Crystal & Space group & Functional & Result \\
\hline
Fr2VS2 & Ibam & r2SCAN+rVV10 & nearest neighbours (V–S) 2.40 Å; nearest neighbours (Fr–S) 3.57 Å \\
AgCrTiSe4 & Ima2 & r2SCAN meta-GGA & nearest neighbours (Ti–Se) 2.51 Å; nearest neighbours (Ag–Se) 2.54 Å; nearest neighbours (Cr–Se) 2.55 Å \\
LaMg2Sb2 & P-3m1 & r2SCAN+rVV10 & nearest neighbours (Mg–Sb) 2.82 Å; nearest neighbours (La–Sb) 3.32 Å \\
LaY2Ni & Cmcm & r2SCAN meta-GGA & nearest neighbours (Y–Ni) 2.81 Å; nearest neighbours (La–Ni) 2.86 Å \\